Calculations on a (010) slab of orthorhombic PdNiTe in Pnma, no. 62 (3.7 Å thick) with DFT (PBEsol) (remark: doubtful: the gap is so narrow that the bands may be crossed or inverted) yield a calculated min. direct gap of 0.031 eV.